{"formula": "AsNiO₃", "sg": "#162", "xc": "r2SCAN+U", "mean surface energy of the equilibrium shape [J/m²]": 0.81, "share of the equilibrium shape on its main form of face [%]": 42, "flatness of the equilibrium shape": 1.06, "elongation of the equilibrium shape": 1, "sphericity of the equilibrium shape": 0.91, "formation energy of a 5 nm particle [eV per atom]": -1.223}
{"formula": "Mn₅Si₃", "sg": "#193", "xc": "PBEsol", "mean surface energy of the equilibrium shape [J/m²]": 2.404, "flatness of the equilibrium shape": 1.16, "elongation of the equilibrium shape": 1, "formation energy of a 5 nm particle [eV per atom]": -0.160}
{"formula": "La₄Pt₄Sr", "sg": "#62", "xc": "r²SCAN", "mean surface energy of the equilibrium shape [J/m²]": 0.832, "share of the equilibrium shape on its main form of face [%]": 21, "flatness of the equilibrium shape": 1.03, "elongation of the equilibrium shape": 1, "sphericity of the equilibrium shape": 0.97, "formation energy of a 5 nm particle [eV per atom]": -0.914}
{"formula": "Hf2NbTl", "sg": "Cmcm", "xc": "r²SCAN", "mean surface energy of the equilibrium shape [J/m²]": 1.68, "share of the equilibrium shape on its main form of face [%]": 31, "flatness of the equilibrium shape": 1.09, "elongation of the equilibrium shape": 1.12, "sphericity of the equilibrium shape": 0.94, "formation energy of a 5 nm particle [eV per atom]": 0.272}
{"formula": "NZr₂", "sg": "#141", "xc": "r²SCAN", "mean surface energy of the equilibrium shape [J/m²]": 1.975, "share of the equilibrium shape on its main form of face [%]": 45, "flatness of the equilibrium shape": 1, "elongation of the equilibrium shape": 1.02, "sphericity of the equilibrium shape": 0.90, "formation energy of a 5 nm particle [eV per atom]": -1.106}
{"formula": "Ti3GeC2", "sg": "P63/mmc", "xc": "PBEsol", "mean surface energy of the equilibrium shape [J/m²]": 2.44, "share of the equilibrium shape on its main form of face [%]": 44, "flatness of the equilibrium shape": 1, "elongation of the equilibrium shape": 1.26, "sphericity of the equilibrium shape": 0.93, "formation energy of a 5 nm particle [eV per atom]": -0.696}
{"formula": "CNbV₂", "sg": "#194", "xc": "r²SCAN", "mean surface energy of the equilibrium shape [J/m²]": 2.59, "share of the equilibrium shape on its main form of face [%]": 31, "flatness of the equilibrium shape": 1.012, "elongation of the equilibrium shape": 1, "sphericity of the equilibrium shape": 0.95, "formation energy of a 5 nm particle [eV per atom]": -0.046}
{"formula": "Y2Zr2N3", "sg": "R-3m", "xc": "r²SCAN", "mean surface energy of the equilibrium shape [J/m²]": 1.228, "share of the equilibrium shape on its main form of face [%]": 57, "flatness of the equilibrium shape": 1, "elongation of the equilibrium shape": 1.06, "sphericity of the equilibrium shape": 0.85, "formation energy of a 5 nm particle [eV per atom]": -1.444}